First-principles data

- a-InGaZnO4, O atom (bonded to 2 In and 1 Ga; 2.85 Å from the defect) at interstitial H (charge -1; as H on metal; nearest metals In at 1.9 Å, In at 2.2 Å, Ga at 2.6 Å, Ga at 2.6 Å and Zn at 2.8 Å): r2SCAN (remark: not checked against measurements; a learned potential made the glass; usually not the lowest form at this charge; without the cell's charged background, about 0.2 eV higher per unit of positive charge; with the core hole its sign may differ) initial-state contribution to the O 1s binding energy shift from the average over O atoms in the defect-free film 0.04 eV, O 1s binding energy shift without final-state effects, relative to the same atom in the absence of the defect -0.13 eV